Simulation summary

ωB97X-D3(BJ) run on gaseous AlMe2(AsH3)⁻, singlet, in loosely held pieces, anion of: (arsine)dimethylaluminium finished: minimum Al-C distance = 2.043 angstrom, interatomic distance d(Al-As) = 4.719 angstrom